DFT results

At the vdW-DF3-opt1 level, a (11-20) film of GaPt2Mg4Ge (≈11-Å-thick layer with the outermost Mg substituted by Hg, indices in the ordered crystal's lattice basis) shows a work function Φ of 4.73 eV. At the DFT-r2SCAN level, the (100) face of Cu7Pd3 in C2/m, monoclinic (12.9 Å slab) shows a work function Φ of 4.44 eV. According to DFT-r2SCAN, the (110) face of CuAu2Sc3 in P4/mmm, tetragonal (9.4 Å slab) has a work function Φ of 3.65 eV. At the DFT-PBEsol level, the (110) face of GaCuZr in F-43m, cubic (10.5 Å slab) shows a work function Φ of 4.01 eV. At the OFR2 level, the (100) face of Cu3Pd8 in C2/m, monoclinic (8.3 Å slab) shows a work function Φ of 4.89 eV. At the DFT-PBEsol level, a (110) film of PtRu3GeSi3 (approximately 11 Å thick, with V on the outermost Si sites) shows a work function Φ of 4.78 eV. According to DFT-PBEsol, the (10-11) surface of Au2Ni3Sn2 in R-3m (11.0 Å film) has a work function Φ of 4.62 eV. At the DFT-PBEsol level, the (010) face of GaNi2La2 in C2/c, monoclinic (8.2 Å slab) shows a work function Φ of 3.08 eV. At the DFT-HSE06 level, the (11-20) face of Au2Sb in P6_3/mmc, hexagonal (10.4 Å slab) shows a work function Φ of 4.72 eV. According to SG4, the (100) face of V5Ge in Cmmm, orthorhombic (10.3 Å slab) has a work function Φ of 4.78 eV. According to HSEsol, the (001) face of Mo11V in Immm, orthorhombic (6.6 Å slab) has a work function Φ of 4.95 eV. At the BLYP level, a (100) film of NiPd3Fe2 (~12 Å thick ({112} of the parent tetragonal lattice)) shows a work function Φ of 3.76 eV.